First-principles data

According to r²SCAN+rVV10, Sr<sub>2</sub>PdAs<sub>3</sub> in Fmmm, No. 69 has a mean Bader basin volume (Sr) of 19.2 Å³, a mean Bader basin volume (Pd) of 25.1 Å³ and a mean Bader basin volume (As) of 27.7 Å³. According to r2SCAN meta-GGA, Sc<sub>3</sub>Cu<sub>2</sub>Ga in P4/mmm, No. 123 has a mean Bader basin volume (Sc) of 11.7 Å³, a mean Bader basin volume (Cu) of 22.5 Å³ and a mean Bader basin volume (Ga) of 25.0 Å³. At the r2SCAN meta-GGA level, Hf<sub>4</sub>Ti<sub>2</sub>C<sub>3</sub>Sb<sub>3</sub> in C2/c, No. 15 shows a mean Bader basin volume (Hf) of 13.2 Å³, a mean Bader basin volume (Ti) of 10.1 Å³, a mean Bader basin volume (C) of 14.7 Å³ and a mean Bader basin volume (Sb) of 27.2 Å³. At the r²SCAN+rVV10 level, SrCuBr<sub>3</sub> in Pna2<sub>1</sub>, No. 33 shows a mean Bader basin volume (Sr) of 19.2 Å³, a mean Bader basin volume (Cu) of 16.6 Å³ and a mean Bader basin volume (Br) of 34.1 Å³. At the r2SCAN meta-GGA level, Ni<sub>14</sub>CuIn in Amm2, No. 38 shows a mean Bader basin volume (Ni) of 11.0 Å³, a mean Bader basin volume (Cu) of 10.9 Å³ and a mean Bader basin volume (In) of 13.3 Å³. At the r2SCAN meta-GGA level, LaPd<sub>2</sub>SnP in P4/nmm, No. 129 shows a mean Bader basin volume (La) of 21.4 Å³, a mean Bader basin volume (Pd) of 19.4 Å³, a mean Bader basin volume (Sn) of 21.8 Å³ and a mean Bader basin volume (P) of 18.1 Å³. At the r2SCAN meta-GGA level, MgFe<sub>6</sub>Ge<sub>4</sub> in R-3m, No. 166 shows a mean Bader basin volume (Mg) of 5.7 Å³, a mean Bader basin volume (Fe) of 11.8 Å³ and a mean Bader basin volume (Ge) of 18.1 Å³. According to r²SCAN+U, Ni2(SeO3)F2 in Pnma has a mean Bader basin volume (Ni) of 9.0 Å³, a mean Bader basin volume (Se) of 13.8 Å³, a mean Bader basin volume (O) of 12.6 Å³ and a mean Bader basin volume (F) of 11.8 Å³. At the r2SCAN meta-GGA level, Ti2CuZn5 in I4/mmm shows a mean Bader basin volume (Ti) of 12.1 Å³, a mean Bader basin volume (Cu) of 13.4 Å³ and a mean Bader basin volume (Zn) of 15.2 Å³. According to r2SCAN meta-GGA, AgMnS<sub>2</sub> in C2/m, No. 12 has a mean Bader basin volume (Ag) of 23.6 Å³, a mean Bader basin volume (Mn) of 9.9 Å³ and a mean Bader basin volume (S) of 22.6 Å³. According to r²SCAN+U, AcPuO<sub>4</sub>(OH)<sub>2</sub> in P-1, No. 2 has a mean Bader basin volume (Ac) of 21.9 Å³, a mean Bader basin volume (Pu) of 13.4 Å³, a mean Bader basin volume (O) of 14.6 Å³ and a mean Bader basin volume (H) of 1.7 Å³. At the r2SCAN meta-GGA level, CaMgOS in Pca21 shows a mean Bader basin volume (Ca) of 13.1 Å³, a mean Bader basin volume (Mg) of 5.4 Å³, a mean Bader basin volume (O) of 19.8 Å³ and a mean Bader basin volume (S) of 33.8 Å³.